{"formula": "Al₇InN₈", "sg": "Pm", "case": "phosphorus at the nitrogen position (PN) (site 2 of 8), 1-in-16 replacement", "xc": "LDA", "remark": "doubtful: it includes the strain energy of another functional's geometry", "substitution energy [eV]": 3.67}
{"formula": "Cu₈In₃Mg", "sg": "P3m1", "case": "germanium at the indium position (GeIn) (next to 12 Cu, 3 In and 1 Mg), 1-in-9 replacement", "xc": "r2SCAN", "substitution energy [eV]": 0.69}
{"formula": "InGaSTe", "sg": "Pm", "case": "Bi substituting for Te (4-fold site), 1 in 8", "xc": "HSE06", "remark": "doubtful: it includes the strain energy of another functional's geometry", "substitution energy [eV]": 1.68}
{"formula": "MoTaTe₄", "case": "bismuth at the tellurium position (BiTe) (site 2 of 4) in a sheet, 1-in-24 replacement", "xc": "HSE06", "remark": "doubtful: it includes the strain energy of another functional's geometry", "substitution energy [eV]": 1.16}